According to PET-OMat-S (machine-learned potential), Pd$_{3}$PtNiSi$_{5}$ [P4mm, tetragonal] has a bulk modulus of 168 GPa.

At the PBEsol level, cadmoselite (CdSe) shows a bulk modulus of 52 GPa. When CdSe (P63mc) is measured, the bulk modulus is 54 GPa (polycrystal, 298 K).

At the r2SCAN level, BaCaF$_{4}$ [P4/mmm, tetragonal] ((001) in-plane biaxial strain of +1%) (remark: doubtful) shows a hole mass (harmonic mean over directions) of 2.593 m_e.

According to PBEsol, Cu [Fm-3m] has a lattice constant a of 3.564 Å, a density of 9.322 g/cm³ and a mean distance to the nearest neighbour of 2.520 Å. Experiment gives it a = 3.61 Å (fcc, 298 K) and a density of 8.89 g/cm³ (fcc, 293 K).

At the PET-OMat-S (machine-learned potential) level, Co$_{2}$PtRh [Cmmm, orthorhombic] shows a bulk modulus of 83 GPa.

At the PBEsol level, In$_{2}$CS [P3m1, trigonal] ((0001) in-plane biaxial strain of +2%) shows a lattice constant a of 3.866 Å, a lattice constant c of 6.558 Å, a density of 5.354 g/cm³, a mean distance to the nearest neighbour of 2.287 Å, a shortest distance from S to its first shell of neighbours of 2.566 Å and a longest distance from S to its first shell of neighbours of 2.740 Å.

At the LDA level, MnCl$_{2}$ [Fm-3m, cubic] (remark: not the ground state) shows a formation energy of -0.9 eV/atom. In the lab, MnCl2 (R-3m) shows a formation enthalpy of -482 kJ/mol (298 K).

At the LDA level, Ag shows a mean Fermi velocity of 14.40 10⁵ m/s, a shear modulus (Hill average) of 38.91 GPa, a Young's modulus (Hill average) of 106.5 GPa, an elastic constant C11 of 162.7 GPa, an elastic constant C12 of 121.5 GPa and an elastic constant C44 of 59.53 GPa. When Ag (Fm-3m) is measured, the shear modulus is 27 GPa, the Young's modulus is 75 GPa (fcc), the C11 is 122.2 GPa (fcc, single crystal, 298 K), the C12 is 89.7 GPa (fcc, single crystal, 298 K) and the C44 is 46 GPa (cubic, single crystal, 298 K).

According to rSCAN, SnGeSi [P-3m1, trigonal] has a density of states within about 0.2 eV of the Fermi level of 0.024 states/eV per atom.

According to SCAN, Ga$_{6}$SbBi$_{5}$ [Pmm2, orthorhombic] (+2.4% [100] uniaxial strain) has a calculated band gap of 0.0 eV.

According to PBE, Pt5InAs [P4/mmm] (remark: without LO-TO splitting) has a highest zone-center phonon frequency of 224 cm-1.

At the PBEsol level, SnPb$_{3}$S$_{4}$ [Cmmm, orthorhombic] (at 2 GPa) shows a longest distance from S to its first shell of neighbours of 2.938 Å and a change in volume of -3.096 %.

According to LDA, KLaRu$_{2}$O$_{6}$ [I-42m, tetragonal] ((001) in-plane biaxial strain of +1.5%) has a density of states within about 0.2 eV of the Fermi level of 0.827 states/eV per atom, a spin polarisation near the Fermi level of -9.67 % and a largest spin moment on one atom of 0.673 μB.

At the PBEsol level, NiBi2SnO6 [R3] shows a hole mass (harmonic mean over directions) of 4.221 m_e and a largest spin moment on one atom of 1.568 μB.

According to PBE, Sn3SiO8 [Cmmm] has a mean electron effective mass of 0.21 m_e.

According to PBEsol, SiSn [Fmmm, orthorhombic] (under biaxial strain of -3.6% in the (010) plane, other dimensions fixed) has an energy relative to the unstrained cell of 34.67 meV/atom and a mean in-plane stress, positive in tension of -5.856 GPa.

At the HSEsol level, Pb$_{2}$HfTiO$_{6}$ [I4mm, tetragonal] shows a calculated smallest direct gap of 3.692 eV.

According to r2SCAN, B2 MgSc (-1.6% [110] uniaxial strain) has a volume of 23 Å³/atom.

At the PBE level, Pb2CGe [Cm] shows a density of 8.053 g/cm³, a mean distance to the nearest neighbour of 2.452 Å, a lattice constant a of 13.77 Å, a lattice constant b of 4.079 Å, a lattice constant c of 7.429 Å and a β of the conventional cell of 99.30 °.

At the MACE-MPA-0 (machine-learned potential) level, Sc$_{5}$AlN$_{6}$ [R3, rhombohedral] (remark: doubtful) shows a shear modulus (Hill average) of 71.59 GPa, a Young's modulus (Hill average) of 186.9 GPa, an elastic constant C11 of 225.8 GPa, an elastic constant C12 of 147.5 GPa, an elastic constant C13 of 108.1 GPa and an elastic constant C33 of 263.4 GPa.

At the PET-MAD-S 1.6 (machine-learned potential) level, In$_{2}$TeS [Ima2, orthorhombic] (remark: without LO-TO splitting) shows a highest zone-center phonon frequency of 297 cm-1.

According to PBE, Ag$_{4}$CuNiSn$_{2}$ [Pm, monoclinic] has a lattice constant a of 5.247 Å, a lattice constant b of 4.609 Å, a lattice constant c of 5.828 Å, a density of 9.334 g/cm³, a mean distance to the nearest neighbour of 2.754 Å and a β of the conventional cell of 92.87 °.

At the LDA level, CoFe [P-6m2, hexagonal] (remark: doubtful) shows a density of states within about 0.2 eV of the Fermi level of 1.852 states/eV per atom and a mean Fermi velocity of 2.433 10⁵ m/s.

According to LDA, Rb$_{2}$LiLuCl$_{6}$ [R-3m, rhombohedral] has a hole mass (harmonic mean over directions) of 1.386 m_e.